DFT results

At the PBEsol level, the (001) facet of Hf2NbN3 (Immm) (14.2 Å thick film) shows a mean nearest-neighbor separation of 2.187 Å, a slab thickness d between the centres of the outermost atoms of 12.58 Å and a shortest interatomic distance of 2.135 Å.
At the PET-MAD-S 1.6 (machine-learned potential) level, the (010) surface of NbW3 (Cmmm) (4.5 Å film) shows a specific surface energy of 3.1 J m-2.
At the LDA level, the (010) facet of MnNiP (Pnma) (6.9 Å thick film) shows a net spin moment of 1.0 Bohr magnetons per atom.
At the PET-OMAD-S (machine-learned potential) level, InAg2Sb (Pmm2) shows an E_form of 0.1 eV atom⁻¹.
According to r2SCAN, In2Ga2PSb3 (C2) (remark: doubtful: it includes the strain energy of another functional's geometry) has an E_form of -0.2 eV atom⁻¹.
At the PBE level, a freestanding sheet of BiSbSeTe2 shows an ionization potential of 5.2 eV.
At the PBEsol level, an Al_{Sn} center in stannite Cu2ZnSnS4 (1 out of 4) shows a length of lattice vector a of 5.337 Å, a unit-cell parameter c of 10.76 Å, an average bond length at the dopant site (4 nearest neighbors) of 2.283 Å and a volume change per atom of -1.786 %.
At the PW91 level, a neutral V_{Nb} center in Li2TaNbO6 (R3) (40-atom simulation cell, with respect to the elemental phases) (remark: doubtful: it includes the strain energy of another functional's geometry) shows a formation energy E_f of 17.8 eV.